* HfReIr2Co2Al2 (P-4m2): WC electronic DOS in a window of about ±0.2 eV centered on the Fermi energy 0.843 states/eV per atom
* cesium zinc phosphide CsZnP (P-6m2, hexagonal), -0.8% uniaxial strain along [1-100]: HSE06 hybrid DFT average electron effective mass 0.21 m_0
* strontium platinum silicide Sr2Pt4Si3 (I-4m2, tetragonal), -1% biaxial strain in the (100) plane: MACE-MPA-0 (machine-learned potential) atomic volume 19.7 A^3/atom
* iridium copper oxide IrCuO3 (C2/m, monoclinic): r2SCAN meta-GGA ⟨dNN⟩ (Ir site, 6-fold coordination) 2.004 Å